Crystal & Symmetry & Functional & Remark & Enthalpy of mixing ΔH_mix from the I4̄2d end members ZnSiP₂ and ZnSiAs₂ [meV atom⁻¹] \\
\hline
ZnSiAsP & I2₁2₁2₁ & DFT-HSE06 & - & 8.557 \\
ordered ZnSiAs₀.₅P₁.₅ & C2 & mBEEF & doubtful: the cell isn't fully relaxed & 5.717 \\